First-principles data

crystal; case; functional; remark; d_min(O_molecule–Cu_surface) [Å]; d_min(H_molecule–O_surface) [Å]; q_Bader of the adsorbed molecule [e]
bare Cu(111) surface; "H2O adsorbed on a full inhibitor layer of HCOOH (bound by HCOOH → CHO2* + ½ H2; 6.7 per nm²), cell footprint 1.48 nm²"; r2SCAN+rVV10; includes a rearrangement of the surface; 2.05; 1.66; 0.07